We ran DFT-HSE06 on a vanadium dopant on a Ga site in IGZO in P2/m (with its cations ordered, net spin 0 μB at charge +2 and 1 μB at charge +1) (remark: such values missed their lab check) and found that its relaxation energy (charge +2, from the geometry of charge +1) is 1.11 eV, its Huang Rhys factor (charge +2, from the geometry of charge +1) is 27, its effective phonon energy (charge +2, along the +2/+1 configuration coordinate) is 36 meV, its relaxation energy (charge +1, from the geometry of charge +2) is 1.22 eV, its Huang Rhys factor (charge +1, from the geometry of charge +2) is 32 and its effective phonon energy (charge +1, along the +2/+1 configuration coordinate) is 34 meV. When the gas-phase reaction Co(allyl)(CO)3 → Co(CO)3 + allyl is calculated with a collision-limit estimate on CCSD(T)//PBE0-D3(BJ) (remark: not checked against measurements; a large T1 diagnostic; the program warned about an electronic state), the log10 of an upper bound on the high-pressure rate constant in s⁻¹ (200 °C) is -10.8, the log10 of an upper bound on the high-pressure rate constant in s⁻¹ (300 °C) is -5.4 and the log10 of an upper bound on the high-pressure rate constant in s⁻¹ (400 °C) is -1.6. We ran ωB97M-V//r²SCAN+rVV10 on MeOH adsorbed on bare monoclinic HfO2(001) (coverage 0.95 per nm², intact) (remark: the surface is metastable, as it has a lower form; at best metastable, as a reacted form is lower in r2SCAN+rVV10) and found that its adsorption energy (negative if bound) is -1.79 eV. We ran DFT-r2SCAN on polar orthorhombic (Pca21) Hf0.5Zr0.5O2 with Al on 6.25% of the cation sites and compensating vacancies on 1.56% of the O sites (stress-free, one quasi-random Hf15Zr15Al2O63 cell, single domain, axis 1 the long one and 3 along the polarization as counted from fluorite) (remark: not checked against measurements) and found that its elastic constant C44 is 72 GPa, its elastic constant C55 is 56 GPa and its elastic constant C66 is 96 GPa.